Simulation summary

r2SCAN on HSE06 geometries predicts that Co on Zr's site in monoclinic ZrO2 (P21/c) (charge -1, spin 2, about C1 symmetry, nucleus: Zr with 7 O at 2.05 to 2.29 Å, 3.82 Å from the atom with the most spin) (remark: hardly checked against measurements for such a metal; the isotropic part is numerically unsure by about 3 MHz; the isotropic part lacks core polarization; in a test radical the isotropic part was over 25% off the all-electron value) has a ⁹¹Zr isotropic hyperfine coupling constant of -5.16 MHz.